Computed values

At the HSE06-D3(BJ)//r²SCAN+rVV10 level, the reaction O-SiMe2(NMe2)* + MeOH → O-SiMe2(OMe)* + HNMe2 (co-reactant's ligand exchange; following O-H* + SiMe2(NMe2)2 → O-SiMe2(NMe2)* + HNMe2; the grafted Si is bonded to one O of the surface) on low-cristobalite SiO<sub>2</sub>(101) with 4.9 single silanol groups per square nanometre (1.63 nm² surface cell) (remark: not checked against measurements; the by-product is still bonded) shows a reaction energy to the adsorbed product state, referenced to the separated reactants, before desorption of 0.43 eV. At the rev-vdW-DF2 level, the reaction cod* → cyclo[CH2CH2CHCHCH2CHCHCH]* + H* on Rh(211) (cod: 1,5-cyclooctadiene) (remark: not checked against measurements) shows an energy of reaction with all species adsorbed separately of -0.40 eV. According to r²SCAN+rVV10//rev-vdW-DF2, the elementary step RuCl<sub>2</sub>* + H* → RuCl* + HCl* on Ru(0001) (remark: this method puts whole depositions too far uphill) has an energy of reaction with all species adsorbed separately of 1.89 eV. At the rev-vdW-DF2 level, the reaction CH3C(O)2CHC(C)O* → CH3C(O)2CC(C)O* + H* on Mo(110) (remark: not checked against measurements) shows an energy of reaction with all species adsorbed separately of 0.26 eV. According to r²SCAN+rVV10, the reaction [S]* + Mo(NMe2)4 → NMe2* + [S]Mo(NMe2)3* (Mo(NMe2)4 = tetrakis(dimethylamido)molybdenum) at a full inhibitor layer of butanethiol (bound by BuSH → C4H9* + S* + ½ H2; 2.7 per nm²), less one molecule per cell, on clean W(110) (1.48 nm² supercell) (remark: not checked against measurements) has a reaction energy from the separated reactants to the adsorbed products of -1.04 eV and an overall reaction energy, separated reactants to separated products of 1.99 eV. According to r²SCAN+rVV10, the reaction P-O + H2 → P-H + H-O of one molecule with one P-O bond in phosphosilicate glass (PSG) with P:Si = 1:8 (Si<sub>32</sub>P<sub>4</sub>O<sub>74</sub> model) (min. found across such bonds) (remark: this method missed its lab check on reaction energies; the glass is a bond-switching model) has a reaction energy relative to the gas-phase molecule and the pristine glass (negative = exothermic) of -0.14 eV. According to optB88-vdW//rev-vdW-DF2, surface decomposition of MoF<sub>2</sub>* to MoF* + F* on the Si termination of Mo<sub>3</sub>Si(110) (remark: this method puts whole depositions too far uphill) has an energy of reaction with all species adsorbed separately of -0.49 eV. At the rev-vdW-DF2 level, the elementary step CH<sub>2</sub>CHCH<sub>2</sub>* + O* → CH<sub>2</sub>CHCH* + OH* on Ir(111) (remark: not checked against measurements) shows an energy of reaction with all species adsorbed separately of 0.15 eV. According to rev-vdW-DF2//r²SCAN+rVV10, the reaction O-H* + Ru(EtCp)2 → O-Ru(EtCp)* + EtCpH (Ru(EtCp)2 = bis(ethylcyclopentadienyl)ruthenium) at a full inhibitor layer of bis(dimethylamino)dimethylsilane (bound by SiMe2(NMe2)2 + H* → SiC4H12N* + C2H7N; 1.8 per nm²), less one molecule per cell, on amorphous Al<sub>2</sub>O<sub>3</sub> with 7.2×10¹⁴ OH/cm² (1.11 nm² supercell) (remark: not checked against measurements; one patch of a glass that a learned potential made; the slab has a lower form) has a reaction energy from the separated reactants to the adsorbed products of 0.52 eV and an overall reaction energy, separated reactants to separated products of 1.58 eV. According to RPBE//rev-vdW-DF2, the reaction cyclo[CH2CHCHCHCHCH]* → CH2CHCHCHCHCH* on Cu(111) (remark: not checked against measurements) has an energy of reaction with all species adsorbed separately of 0.84 eV. According to r²SCAN+rVV10//rev-vdW-DF2, the elementary step Ti(CH<sub>3</sub>)<sub>2</sub>* → Ti(CH<sub>2</sub>)(CH<sub>3</sub>)* + H* over the silicon-terminated (021) facet of C49-phase TiSi<sub>2</sub> (axis convention a < c < b) (remark: this method puts whole depositions too far uphill; a bond is so stretched that an adsorbate may be little more than its pieces) has an energy of reaction with all species adsorbed separately of -0.32 eV. At the rev-vdW-DF2 level, the elementary step Ti(NH)Cl<sub>4</sub>* → TiCl<sub>4</sub>* + NH* on TiN(100) with mixed N/Ti termination (remark: this method puts whole depositions too far uphill) shows an energy of reaction with all species adsorbed separately of 0.31 eV.